{"formula": "α-cristobalite SiO2(101) surface with a single-silanol density of 4.9 nm⁻²", "case": "reaction Ru(tmm)(CO)3 → Ru(tmm)(CO)2* + CO (Ru(tmm)(CO)3 = tricarbonyl(trimethylenemethane)ruthenium), 1.63 nm² cell", "xc": "r2SCAN+rVV10", "dTS(Ru–O) of the bond formed in the reaction [Å]": 2.71, "dTS(Ru–C) of the bond cleaved in the reaction [Å]": 2.73, "lower bound on the magnitude of the imaginary vibrational frequency at the transition state [cm^-1]": 111}
{"formula": "amorphous Si3N4 surface with 4.3 NH2 nm⁻² and 4.3 NH nm⁻²", "case": "reaction C2H5S2* + H* → ethanedithiol at a full inhibitor layer of 1,2-ethanedithiol (bound by ethanedithiol + NH2* → C2H5S2* + NH3; 3.4 per nm²), 1.16 nm² cell", "xc": "ωB97M-V//r2SCAN+rVV10", "remark": "r2SCAN+rVV10 missed its lab check on layers' densities and losses; its edge-sharing tetrahedra may be unusually reactive; one patch of a glass that a learned potential made; the adsorbed product is no minimum; the reference surface relaxed to a lower form; the slab has a lower form", "heat of reaction at the DFT energy level (ΔE), to adsorbed products [eV]": 2.89, "gaseous product desorption energy [eV]": 0.67}
{"formula": "Mo (110), bare", "case": "reaction MoF6 → MoF6* (between the inhibitors) at a full inhibitor layer of trimethoxy(propyl)silane (bound by Si(nPr)(OMe)3 → SiC5H13O2* + CH2O* + ½ H2; 2.0 per nm²), 1.54 nm² cell", "xc": "optB88-vdW//r2SCAN+rVV10", "remark": "not checked against measurements; the adsorbed precursor is ionized, so this holds only at about one per cell; the top may be a constrained point on the way into the layer", "activation barrier relative to the adsorbed state [eV]": 0.30}
{"formula": "Pt (111), bare", "case": "reaction [C4H7O]* + MoO2Cl2 → Cl* + [C4H7O]MoO2Cl* at a full inhibitor layer of butanal (bound by butanal → C4H7O* + ½ H2; 5.4 per nm²), less one molecule per cell,, 1.67 nm² cell, gas at 10 Pa", "xc": "transition-state theory on r2SCAN+rVV10", "remark": "not checked against measurements; from a constrained structure, not a true saddle; the product can fall back, so it assumes a further step that takes 1 s; the reference layer relaxed to a lower form; the top may be a constrained point on the way into the layer; with estimated vibrations", "lg(r_net / s⁻¹) per site, competing pathways excluded, T = 250 °C": -10.3, "lg(r_net / s⁻¹) per site, competing pathways excluded, T = 400 °C": -11.1, "lg(r_net / s⁻¹) per site, competing pathways excluded, T = 550 °C": -11.5}
{"formula": "pristine amorphous Al2O3", "case": "reaction [C6H5N]H* + Ru(EtCp)2 → [C6H5N]Ru(EtCp)* + EtCpH (Ru(EtCp)2 = bis(ethylcyclopentadienyl)ruthenium) at a full inhibitor layer of aniline (bound by aniline → C6H6N* + H*; 2.7 per nm²), 1.11 nm² cell, gas at 10 Pa", "xc": "transition-state theory on rev-vdW-DF2//r2SCAN+rVV10", "remark": "not checked against measurements; one patch of a glass that a learned potential made; the separated products may be too high; with estimated vibrations", "Arrhenius activation energy for product desorption into the gas phase at 250 °C [eV]": 0.66, "250 °C desorption rate constant of the gaseous product, as log10(k/s⁻¹)": 11.6}
{"formula": "amorphous Ta2O5 with 4.7 OH per nm², carrying the product of O-H* + Mo(C6H6)2 → O-Mo(C6H6)(C6H6·H)*", "case": "H2 adsorbed, 1.27 nm² cell, gas at 10 Pa", "xc": "transition-state theory on HSE06-D3(BJ)//r2SCAN+rVV10", "remark": "not checked against measurements; one patch of a glass that a learned potential made; the slab has a lower form", "log₁₀ of the equilibrium fractional surface coverage of the undissociated molecule at 250 °C, reactions excluded": -7.3}
{"formula": "m-HfO2(-111) with surface hydroxyls present as bridging OH (2.3 nm⁻²) and terminal OH (2.3 nm⁻²)", "case": "reaction [C4H9S]* + HfCl4 → Cl* + [C4H9S]HfCl3* at a full inhibitor layer of butanethiol (bound by BuSH + OH* → C4H9S* + H2O; 3.8 per nm²), 1.31 nm² cell", "xc": "rev-vdW-DF2//r2SCAN+rVV10", "remark": "not checked against measurements; the top may be a constrained point on the way into the layer; the top of the way in, as none of the reaction's own was located", "ΔETS (vs. separated reactants) [eV]": -0.16}
{"formula": "bare cubic TaN(100), distorted", "case": "reaction Ru(EtCp)(dmpd) → C14H19Ru* + H* (by C-H scission, with the H going to the surface's N; Ru(EtCp)(dmpd) = (2,4-dimethylpentadienyl)(ethylcyclopentadienyl)ruthenium), 1.54 nm² cell", "xc": "rev-vdW-DF2//r2SCAN+rVV10", "remark": "r2SCAN+rVV10 missed its lab check on barriers; a higher saddle may lie on the way; a structure isn't fully relaxed; its electronic state is in doubt; the ideal slab's distortion is peculiar to this cell", "ΔETS (vs. separated reactants) [eV]": -0.91}
{"formula": "pristine (100) surface of TiN", "case": "reaction C6H18NSi2* → CH3* + C5H15NSi2* at a full inhibitor layer of hexamethyldisilazane (bound by SiMe3(NHSiMe3) → Si2C6H18N* + ½ H2; 1.7 per nm²), 1.78 nm² cell", "xc": "optB88-vdW//r2SCAN+rVV10", "remark": "r2SCAN+rVV10 missed its lab check on layers' densities and losses; the products may lie far above their lowest places", "heat of reaction at the DFT energy level (ΔE), to adsorbed products [eV]": 0.92}
{"formula": "hydroxylated hexagonal La2O3(0001) (10.0 OH/nm²)", "case": "MoOCl4 adsorbed, 1.20 nm² cell", "xc": "ωB97M-V//r2SCAN+rVV10", "remark": "not checked against measurements; includes a surface proton's move; the adsorbed molecule has a nearly broken bond; the slab has a lower form; the surface has many forms, and lower ones may exist", "energy of molecular adsorption, with negative values meaning bound [eV]": -3.51}
{"formula": "W (110), bare", "case": "reaction MoCl5 → MoCl5* (between the inhibitors) at a full inhibitor layer of 1-octanethiol (bound by OctSH → C8H17S* + ½ H2; 6.1 per nm²), less one molecule per cell,, 1.48 nm² cell", "xc": "r2SCAN+rVV10", "remark": "not checked against measurements; the inhibitors move aside, over an unknown barrier; the top may be a constrained point on the way into the layer", "ΔETS (vs. separated reactants) [eV]": -0.85}
{"formula": "amorphous MoO3 with an OH density of 4.1 nm⁻², as a model of native Mo oxide", "case": "reaction [C4H10O3P]* + Ru(tmm)(CO)3 → [C4H10O3P]Ru(tmm)(CO)2* + CO (Ru(tmm)(CO)3 = tricarbonyl(trimethylenemethane)ruthenium) at a full inhibitor layer of butylphosphonic acid (bound by BuPO3H2 + OH* → PC4H10O3* + H2O; 3.4 per nm²), 1.46 nm² cell, gas at 10 Pa", "xc": "transition-state theory on r2SCAN+rVV10", "remark": "not checked against measurements; an unconfirmed saddle; one patch of a glass that a learned potential made; with estimated vibrations", "Arrhenius activation energy at 250 °C, relative to the adsorbed state [eV]": 1.99, "log10 of the pre-exponential factor for the reaction from the adsorbed state in s⁻¹ at 250 °C": 14.0, "common logarithm of the forward reaction rate coefficient (per second, from the adsorbed state) at 250 °C": -5.1, "log10 of the back-reaction rate constant in s⁻¹ at 250 °C": 8.9, "log10 of the reaction probability at 250 °C": -18.6}